Simulation summary

CuBC4N4 [P-43m], -2.4% biaxial strain in the (001) plane by HISS → calculated direct band gap 5.600 eV